{"formula": "ZrNbRuC", "sg": "P-6m2", "xc": "PBEsol", "elastic stiffness constant C33 [GPa]": 406.3, "elastic stiffness constant C44 [GPa]": 54.76, "Voigt-Reuss-Hill Poisson ratio ν_VRH": 0.331, "longitudinal sound velocity vl (polycrystalline) [km/s]": 6.225, "isotropic aggregate VS [km/s]": 3.131, "θD from elastic constants [K]": 431.0}
{"formula": "Nb3Cu2", "sg": "I4/mmm, #139", "xc": "PBEsol", "elastic stiffness constant C33 [GPa]": 294.8, "elastic stiffness constant C44 [GPa]": 59.14, "Voigt-Reuss-Hill Poisson ratio ν_VRH": 0.341, "longitudinal sound velocity vl (polycrystalline) [km/s]": 5.415, "isotropic aggregate VS [km/s]": 2.657, "θD from elastic constants [K]": 357.9}
{"formula": "Ca4AgAu2Bi", "sg": "R-3m, #166", "xc": "PBEsol", "elastic stiffness constant C33 [GPa]": 34.36, "elastic stiffness constant C44 [GPa]": 19.50, "highest zone-center phonon frequency of the computed cell [cm⁻¹]": 198.9, "mixing energy relative to Ca4Ag3Bi and Ca4Au3Bi in the R-3m structure [meV per atom]": -2.207, "Voigt-Reuss-Hill Poisson ratio ν_VRH": 0.309, "longitudinal sound velocity vl (polycrystalline) [km/s]": 2.912}
{"formula": "VTaNbC3", "sg": "P3m1, #156", "xc": "PBEsol", "elastic stiffness constant C33 [GPa]": 565.2, "elastic stiffness constant C44 [GPa]": 252.4, "Voigt-Reuss-Hill Poisson ratio ν_VRH": 0.225}
{"formula": "Ti2PtGe2", "sg": "P4/mbm", "xc": "PBEsol", "elastic stiffness constant C33 [GPa]": 201.9, "elastic stiffness constant C44 [GPa]": 100.0, "highest zone-center phonon frequency of the computed cell [cm⁻¹]": 317.7, "Voigt-Reuss-Hill Poisson ratio ν_VRH": 0.287, "longitudinal sound velocity vl (polycrystalline) [km/s]": 5.392, "isotropic aggregate VS [km/s]": 2.947}
{"formula": "Hf4Ru3Ir", "sg": "I4/mmm, #139", "xc": "PBEsol", "elastic stiffness constant C33 [GPa]": 316.3, "elastic stiffness constant C44 [GPa]": 83.67, "Voigt-Reuss-Hill Poisson ratio ν_VRH": 0.350, "longitudinal sound velocity vl (polycrystalline) [km/s]": 4.536, "isotropic aggregate VS [km/s]": 2.181, "θD from elastic constants [K]": 285.9}
{"formula": "TiZnBi", "sg": "I4/mmm, #139", "xc": "PBEsol", "elastic stiffness constant C33 [GPa]": 130.3, "elastic stiffness constant C44 [GPa]": 43.26, "Voigt-Reuss-Hill Poisson ratio ν_VRH": 0.258, "longitudinal sound velocity vl (polycrystalline) [km/s]": 3.843, "isotropic aggregate VS [km/s]": 2.193, "θD from elastic constants [K]": 268.2}
{"formula": "CuCd2AlS4", "sg": "I-4, #82", "xc": "PBEsol", "elastic stiffness constant C33 [GPa]": 89.48, "elastic stiffness constant C44 [GPa]": 35.15, "highest zone-center phonon frequency of the computed cell [cm⁻¹]": 431.9, "Voigt-Reuss-Hill Poisson ratio ν_VRH": 0.350, "longitudinal sound velocity vl (polycrystalline) [km/s]": 4.959, "isotropic aggregate VS [km/s]": 2.383}
{"formula": "Ru4CuAl5", "sg": "P4/m, #83", "xc": "PBEsol", "elastic stiffness constant C33 [GPa]": 337.9, "elastic stiffness constant C44 [GPa]": 130.3, "Voigt-Reuss-Hill Poisson ratio ν_VRH": 0.257, "longitudinal sound velocity vl (polycrystalline) [km/s]": 6.786, "isotropic aggregate VS [km/s]": 3.879, "θD from elastic constants [K]": 543.7}
{"formula": "HfTa2AlC2", "sg": "P63/mmc", "xc": "PBEsol", "elastic stiffness constant C33 [GPa]": 359.3, "elastic stiffness constant C44 [GPa]": 172.0, "Voigt-Reuss-Hill Poisson ratio ν_VRH": 0.217}
{"formula": "Hf3Zr5N8", "sg": "P3m1", "xc": "PBEsol", "elastic stiffness constant C33 [GPa]": 557.5, "elastic stiffness constant C44 [GPa]": 129.4, "Voigt-Reuss-Hill Poisson ratio ν_VRH": 0.247}
{"formula": "Y3Pd2Al7", "sg": "R-3m, #166", "xc": "HSE06", "elastic stiffness constant C33 [GPa]": 200.9, "elastic stiffness constant C44 [GPa]": 65.59, "Voigt-Reuss-Hill Poisson ratio ν_VRH": 0.225}
{"formula": "CaRhNiSi2", "sg": "I-4m2", "xc": "PBEsol", "elastic stiffness constant C33 [GPa]": 199.2, "elastic stiffness constant C44 [GPa]": 79.82, "Voigt-Reuss-Hill Poisson ratio ν_VRH": 0.284, "longitudinal sound velocity vl (polycrystalline) [km/s]": 6.149, "isotropic aggregate VS [km/s]": 3.375, "θD from elastic constants [K]": 448.6}
{"formula": "Ca2SCl2", "sg": "R-3m, #166", "xc": "rev-vdW-DF2", "elastic stiffness constant C33 [GPa]": 26.98, "elastic stiffness constant C44 [GPa]": 8.38, "Voigt-Reuss-Hill Poisson ratio ν_VRH": 0.255}
{"formula": "Hf2TaSi2", "sg": "P4/mbm", "xc": "PBEsol", "elastic stiffness constant C33 [GPa]": 246.6, "elastic stiffness constant C44 [GPa]": 141.0, "Voigt-Reuss-Hill Poisson ratio ν_VRH": 0.223, "longitudinal sound velocity vl (polycrystalline) [km/s]": 5.337, "isotropic aggregate VS [km/s]": 3.188, "θD from elastic constants [K]": 410.1}
{"formula": "Ru7Ge2Si5", "sg": "P4/mmm", "xc": "PBEsol", "elastic stiffness constant C33 [GPa]": 488.8, "elastic stiffness constant C44 [GPa]": 76.24, "Voigt-Reuss-Hill Poisson ratio ν_VRH": 0.319}
{"formula": "SrMnTeO6", "sg": "P312, #149", "xc": "PBEsol", "elastic stiffness constant C33 [GPa]": 121.1, "elastic stiffness constant C44 [GPa]": 43.16, "maximum local spin moment [μB]": 2.491, "Voigt-Reuss-Hill Poisson ratio ν_VRH": 0.294, "longitudinal sound velocity vl (polycrystalline) [km/s]": 5.857, "isotropic aggregate VS [km/s]": 3.161}
{"formula": "Ta4Pt5Zn", "sg": "P4/mmm, #123", "xc": "PBEsol", "elastic stiffness constant C33 [GPa]": 396.1, "elastic stiffness constant C44 [GPa]": 146.5, "Voigt-Reuss-Hill Poisson ratio ν_VRH": 0.290, "longitudinal sound velocity vl (polycrystalline) [km/s]": 4.687, "isotropic aggregate VS [km/s]": 2.548, "θD from elastic constants [K]": 339.2}
{"formula": "MoRh4", "sg": "I4/mmm, #139", "xc": "r2SCAN", "elastic stiffness constant C33 [GPa]": 440.7, "elastic stiffness constant C44 [GPa]": 177.3, "Voigt-Reuss-Hill Poisson ratio ν_VRH": 0.276, "longitudinal sound velocity vl (polycrystalline) [km/s]": 6.261, "isotropic aggregate VS [km/s]": 3.482, "θD from elastic constants [K]": 478.2}
{"formula": "Hf2PtSi2", "sg": "P4/mbm, #127", "xc": "PBEsol", "elastic stiffness constant C33 [GPa]": 245.5, "elastic stiffness constant C44 [GPa]": 124.7, "Voigt-Reuss-Hill Poisson ratio ν_VRH": 0.278, "longitudinal sound velocity vl (polycrystalline) [km/s]": 5.014, "isotropic aggregate VS [km/s]": 2.782, "θD from elastic constants [K]": 365.2}
{"formula": "CaFAt", "sg": "P4/nmm", "xc": "rVV10", "elastic stiffness constant C33 [GPa]": 30.71, "elastic stiffness constant C44 [GPa]": 10.85, "Voigt-Reuss-Hill Poisson ratio ν_VRH": 0.262}
{"formula": "La4In2O", "sg": "I4/mmm", "xc": "PBEsol", "elastic stiffness constant C33 [GPa]": 67.13, "elastic stiffness constant C44 [GPa]": 7.53, "Voigt-Reuss-Hill Poisson ratio ν_VRH": 0.360, "longitudinal sound velocity vl (polycrystalline) [km/s]": 3.484, "isotropic aggregate VS [km/s]": 1.631, "θD from elastic constants [K]": 178.5}
{"formula": "MgRuO3", "sg": "P6322, #182", "xc": "N12", "elastic stiffness constant C33 [GPa]": 491.3, "elastic stiffness constant C44 [GPa]": 52.40, "highest zone-center phonon frequency of the computed cell [cm⁻¹]": 671.6, "Voigt-Reuss-Hill Poisson ratio ν_VRH": 0.286, "longitudinal sound velocity vl (polycrystalline) [km/s]": 6.487, "isotropic aggregate VS [km/s]": 3.552}
{"formula": "Ba3Sr2In4", "sg": "P-3m1", "xc": "PBEsol", "elastic stiffness constant C33 [GPa]": 48.42, "elastic stiffness constant C44 [GPa]": 12.64, "Voigt-Reuss-Hill Poisson ratio ν_VRH": 0.239, "longitudinal sound velocity vl (polycrystalline) [km/s]": 2.835, "isotropic aggregate VS [km/s]": 1.660, "θD from elastic constants [K]": 166.2}
{"formula": "Al2GeTe", "sg": "I-42d, #122", "xc": "r2SCAN", "elastic stiffness constant C33 [GPa]": 88.97, "elastic stiffness constant C44 [GPa]": 41.72, "Voigt-Reuss-Hill Poisson ratio ν_VRH": 0.254, "longitudinal sound velocity vl (polycrystalline) [km/s]": 5.027, "isotropic aggregate VS [km/s]": 2.889, "θD from elastic constants [K]": 319.6}
{"formula": "Ti2TaGe2", "sg": "P4/mbm", "xc": "PBEsol", "elastic stiffness constant C33 [GPa]": 230.7, "elastic stiffness constant C44 [GPa]": 115.7, "Voigt-Reuss-Hill Poisson ratio ν_VRH": 0.241, "longitudinal sound velocity vl (polycrystalline) [km/s]": 5.835, "isotropic aggregate VS [km/s]": 3.410, "θD from elastic constants [K]": 449.7}
{"formula": "TiRh5Zn2", "sg": "I4/mmm, #139", "xc": "PBEsol", "elastic stiffness constant C33 [GPa]": 281.2, "elastic stiffness constant C44 [GPa]": 145.9, "Voigt-Reuss-Hill Poisson ratio ν_VRH": 0.295, "longitudinal sound velocity vl (polycrystalline) [km/s]": 5.873, "isotropic aggregate VS [km/s]": 3.168, "θD from elastic constants [K]": 442.5}
{"formula": "CaMg2Au3", "sg": "P4/mmm, #123", "xc": "r2SCAN", "elastic stiffness constant C33 [GPa]": 133.4, "elastic stiffness constant C44 [GPa]": 38.25, "Voigt-Reuss-Hill Poisson ratio ν_VRH": 0.304, "longitudinal sound velocity vl (polycrystalline) [km/s]": 3.560, "isotropic aggregate VS [km/s]": 1.890, "θD from elastic constants [K]": 234.0}
{"formula": "RhPt3Zn4", "sg": "P4/mmm, #123", "xc": "PBEsol", "elastic stiffness constant C33 [GPa]": 238.1, "elastic stiffness constant C44 [GPa]": 104.3, "Voigt-Reuss-Hill Poisson ratio ν_VRH": 0.371}
{"formula": "In2Al5P3Sb4", "sg": "R3m", "xc": "LDA", "elastic stiffness constant C33 [GPa]": 123.3, "elastic stiffness constant C44 [GPa]": 28.02, "Voigt-Reuss-Hill Poisson ratio ν_VRH": 0.281, "calculated Vickers hardness (empirical relation) [GPa]": 4.770}
{"formula": "ordered TiTa0.5Nb0.5N2", "sg": "I4/mmm, #139", "xc": "PBEsol", "elastic stiffness constant C33 [GPa]": 728.0, "elastic stiffness constant C44 [GPa]": 128.7, "Voigt-Reuss-Hill Poisson ratio ν_VRH": 0.264, "longitudinal sound velocity vl (polycrystalline) [km/s]": 7.991, "isotropic aggregate VS [km/s]": 4.523, "θD from elastic constants [K]": 696.4}
{"formula": "Mg6In8Ga", "sg": "R-3, #148", "xc": "PBEsol", "elastic stiffness constant C33 [GPa]": 60.82, "elastic stiffness constant C44 [GPa]": 12.57, "Voigt-Reuss-Hill Poisson ratio ν_VRH": 0.393, "longitudinal sound velocity vl (polycrystalline) [km/s]": 3.231, "isotropic aggregate VS [km/s]": 1.357, "θD from elastic constants [K]": 159.5}